Calculated properties

With r²SCAN, we obtain for ScLa₃O₆ [R-3, no. 148] an elastic modulus c11 of 212 GPa, an elastic modulus c12 of 92.8 GPa, an elastic modulus c13 of 104 GPa, an elastic modulus c33 of 153 GPa, an elastic modulus c44 of 41.5 GPa and an elastic modulus c14 of -2.7 GPa.
Calculations on Co₃Mg₂Sb [R-3m, no. 166] with r²SCAN yield a magnetic moment of 0.00 μB/atom.